1. Ge$_2$O$_7$Si$_2$ [P2$_1$, #4]: DFT-r2SCAN bulk modulus K 15 GPa
2. film of delafossite PtCoO$_2$ (01$\bar{1}$2) on hexagonal gallium nitride (0001)A: r²SCAN+rVV10 with HSE06 band edges (remark: this method failed a lab check: a barrier's change between two metals on one substrate) Schottky barrier height for electrons 1.64 eV, Schottky barrier height for holes 1.56 eV
3. hexagonal zinc oxide (0001)A with a hexagonal molybdenum phosphide (0001) overlayer: r²SCAN+rVV10 shortest distance across the interface 2.06 Å, interface dipole potential step ΔV -0.584 eV
4. P63/mmc V2AlC(0001) on F-43m ZnS(111)A: r²SCAN+rVV10 shortest distance across the interface 2.26 Å